Crystal, Space group, Functional, Remark, net spin moment [Bohr magnetons per atom]
Y4Pt3Sb4, P-43m, PBE, -, 0.0
Cs2NaP, P6_3/mmc, r²SCAN+rVV10, -, 0.0
VGa, P4/mmm, r²SCAN, -, 0.0
NaMoSe2, P-1, HSEsol, -, 0.0
NiVSiO5, Cc, r²SCAN+U, -, 0.4
Li3NdC, P4mm, r²SCAN+rVV10, 4f moments left out, 0.0
CoNbTe2, P21/c, r²SCAN+rVV10, -, 0.0
CsVO2Se, Cmc21, PBE, -, 0.0
LiRhTiO4, Imma, LDA, -, 0.0
CsMn4O8, C2/m, r²SCAN+U, the magnetic order is undecided, 0.4
Li2CoCrO4, P3m1, r²SCAN+U, -, 0.0
RbTe, P-62m, r²SCAN, -, 0.0
CsNaAu2S2, Cm, r²SCAN+rVV10, -, 0.0
TiO2, R-3m, r²SCAN, -, 0.0
Zn3AsI3, Pm, r²SCAN, -, 0.0
Hf2Ni21Be6, Fm-3m, r²SCAN, the magnetic order is undecided, 0.1
MgZnSi2P4, Pc, r²SCAN, -, 0.0
MgRh2Zn, Fm-3m, r²SCAN, -, 0.0
CdSiN2, I-42d, r²SCAN, -, 0.0
KAg2F7, C2, r²SCAN, -, 0.0
Li2AuP, C2/c, HSEsol, -, 0.0
Ba2GeP4, I-42d, r²SCAN, -, 0.0
BaHfSb2, R-3m, HSE06, -, 0.0
Cs2Fe2AuO3, P6_3, r²SCAN, the magnetic order is undecided, 0.0